hafnium titanium niobium silicide Hf₂TiNbSi₈ [C222], Ta_Hf, 1 in 8 / BEEF-vdW (remark: doubtful: it includes the strain energy of another functional's geometry) / substitution energy: 0.03 eV
Mg₈Au₃Sn₂ intermetallic [Cmmm], (010) slab, 6.8 Å film / mBEEF / work function: 4.58 eV
tritin tetraoxide [Pbam], V_Sn× (6-fold site), 42-atom cell, Sn-rich / PET-OMAD-S (machine-learned potential) (remark: doubtful: it relaxed to a cell whose proportions differ from the given one's by over 8%) / defect formation energy: 4.49 eV
Pb3SnSe3Te [P4mm], (110) surface, 15.7 Å film / DFT (PBEsol) / surface energy: 0.27 J/m²
ordered In₀.₅Ga₀.₅S₀.₅Te₀.₅, nanosheet / HISS (remark: doubtful) / ionization potential: 6.73 eV
Ba3MgFe2O9 [P-3m1], neutral O vacancy (next to 2 Fe), 30-atom cell / DFT (PBEsol) / net spin moment of the cell: 0.001 μB / largest spin moment on one atom: 2.660 μB
Fe2Co2Ni [I4mm], (110) surface, 6.9 Å film / BEEF-vdW / net moment: 1.94 μB per atom
Sr₄Ca₆Pd₃Ir intermetallic [P1] / r2SCAN+D3(BJ)+SOC / density of states within about 0.4 eV of the Fermi level: 0.483 states/eV per atom